First-principles data

At the the filling of voids (a learned potential's choice of filling) level, CoO7P2 (P21, no. 4) (element: Li) shows an incorporated Li content x (atoms/f.u.) of 1.

According to the filling of voids (a learned potential's choice of filling), FeNb2O6 (P1) (element: Li) has an incorporated Li content x (atoms/f.u.) of 1.

At the the filling of voids (a learned potential's choice of filling) level, BePr2Sb4 (P-4m2, no. 115) shows an incorporated Li content x (atoms/f.u.) of 1.